Calculated properties

rev-vdW-DF2//r2SCAN+rVV10 gives the etch step (*O)3Si(NH2) + HF(g) + HF(g) → (*O)2SiF(NH2) + *OH + HF(g) (HF breaking the Si-O back bond, with a second HF as the proton's relay) on α-SiO₂ (cristobalite) (101) functionalized with 4.9 NH₂ groups per nm² (1.63 nm² cell) (remark: not checked against measurements; a better way to the gas may need less; the surface is metastable, as it has a lower form) a desorption energy E_des of the volatile product of 0.59 eV.